{"compound": "bismuth tellurium chloride", "space_group": "P6₃mc, #186", "system": "gap: HSE06, wavelength: 589, thickness: 500", "method": "r²SCAN+D4 with independent particles and HSE06's gap, where absorption reaches 1 per μm", "remark": "by direct transitions alone, 0.32 eV above the indirect gap", "absorption onset (α = 1 μm⁻¹) [eV]": 2.15}